Computed values

PBEsol predicts that the (010) facet of monoclinic Sn2Ge3S2Se3 (Cm) (7.9 Å film) has an ionization potential (IP) of 4.72 eV.

HLE16 gives the (100) facet of orthorhombic KSnBr3 (Cmcm) (4.3 Å film) an ionization potential (IP) of 6.75 eV.

r²SCAN+D4 gives the (010) facet of orthorhombic TeO2 (Fdd2) (13.2 Å film) an ionization potential (IP) of 6.14 eV.

r²SCAN predicts that a neutral vacancy on the selenium sublattice (V_Se) (site 3 of 3) in a sheet of Hf3TiS5Se3 (36-atom cell) (remark: doubtful) has an ionization potential (IP) of 5.31 eV.

HISS gives the (100) facet of tetragonal FrAuI2Cl (I4/mmm) (12.2 Å film) an ionization potential (IP) of 6.75 eV.

PBEsol gives the (010) facet of monoclinic IrP2 (P21/c) (5.8 Å film) an ionization potential (IP) of 5.32 eV.

rVV10 predicts that a two-dimensional structure of monoclinic Pt4S3Se5 (Cm) (1 layer) (remark: doubtful) has an ionization potential (IP) of 5.71 eV.

MS1 gives the (010) facet of orthorhombic MgVO3 (Cmcm) (20.3 Å film) an ionization potential (IP) of 5.36 eV.

TM predicts that the (100) facet of tetragonal Li2TlAsS4 (I-42m) (13.2 Å film) has an ionization potential (IP) of 5.96 eV.

r²SCAN gives the (11-20) facet of trigonal CsKCd2P2 (P-3m1) (6.6 Å film) an ionization potential (IP) of 3.80 eV.

HSE06 gives the (100) facet of tetragonal CsK2AsO4 (I-42m) (6.4 Å film) an ionization potential (IP) of 5.28 eV.

TM gives a two-dimensional structure of BSe an ionization potential (IP) of 5.75 eV.

r²SCAN+rVV10 predicts that S substituting for Se (6-fold site) in a sheet of Bi2Se2Te (1 in 14) (remark: doubtful) has an ionization potential (IP) of 5.68 eV.

PBEsol gives the (11-20) surface of RbMgIrCl6 (P312) (9.4 Å film) an ionization potential (IP) of 6.09 eV.

HSE12 gives the (110) facet of orthorhombic Cu2HgGeSe2Te2 (Fmm2) (11.9 Å film) an ionization potential (IP) of 5.10 eV.

PBEsol predicts that the (100) facet of monoclinic SnGe2 (C2/m) (6.3 Å film, hydrogen-capped) has an ionization potential (IP) of 4.63 eV.

As measured, SnO (P4/nmm) has an ionisation energy of 4.65 eV (film, p-type, measured in air, photoelectron spectroscopy in air). PBEsol predicts that the (010) facet of orthorhombic SnO (P212121) (8.2 Å film) has an ionization potential (IP) of 5.30 eV.

HSE06 gives the (110) surface of Tl2ReCl2Br4 (C2/m) (5.7 Å film) (remark: not the ground state) an ionization potential (IP) of 6.70 eV.

optB88-vdW gives a two-dimensional structure of monoclinic PtSSe (Cm) (1 layer) (remark: doubtful) an ionization potential (IP) of 6.51 eV.

LDA gives the (10-10) facet of β-NaN3 (6.3 Å film) an ionization potential (IP) of 5.50 eV.

HSE06 predicts that the (10-11) facet of hexagonal BaGa3 (P63/mmc) (3.6 Å film) has an ionization potential (IP) of 4.00 eV.

WC predicts that the (010) facet of monoclinic Ba2PtAs2 (C2/m) (4.3 Å film) has an ionization potential (IP) of 1.99 eV.

MVS predicts that the (001) surface of In2HfO5 (Cmcm) (16.1 Å film) has an ionization potential (IP) of 6.03 eV.

PBEsol predicts that the (010) facet of monoclinic CsZnInP2 (C2/m) (4.2 Å film) has an ionization potential (IP) of 4.04 eV.

r²SCAN gives the (001) facet of monoclinic InGa2AlSe6 (C2/c) (9.8 Å film) an ionization potential (IP) of 6.25 eV.

PBEsol predicts that the (110) facet of monoclinic FeF2 (C2/m) (3.7 Å film) (remark: not the ground state) has an ionization potential (IP) of 4.99 eV.

HISS+SOC predicts that the (11-20) facet of trigonal In3GaAs4 (P3m1) (8.4 Å film) has an ionization potential (IP) of 5.64 eV.

r²SCAN+D3(BJ)-ATM gives the (010) facet of monoclinic Ag2AuGaF6 (C2/m) (17.1 Å film) an ionization potential (IP) of 6.69 eV.

HSE12s gives a two-dimensional structure of VPO5 an ionization potential (IP) of 9.13 eV.

PBE0@PBE gives the (010) facet of monoclinic Ge6TeSe5 (Cm) (11.9 Å film) an ionization potential (IP) of 5.54 eV.

r²SCAN+rVV10 gives the (11-20) facet of rhombohedral PbSnO3 (R-3) (5.5 Å film) an ionization potential (IP) of 6.55 eV.

r²SCAN+rVV10 predicts that the (10-11) facet of trigonal CoAs2O6 (P-31m) (12.1 Å film) (remark: not the ground state) has an ionization potential (IP) of 6.85 eV.